the reaction SiF2N(CH3)2* → N(CH3)2* + SiF2* on Si-terminated hexagonal MoSi2(10-11) by harmonic transition-state theory on RPBE//rev-vdW-DF2 → log10(kf/s⁻¹) at 200 °C 6.1, log10(kf/s⁻¹) at 300 °C 7.3, log10(kf/s⁻¹) at 400 °C 8.2, log10 of the reverse rate coefficient in s⁻¹ per surface site at 300 °C, for unit coverages of the reacting species 5.9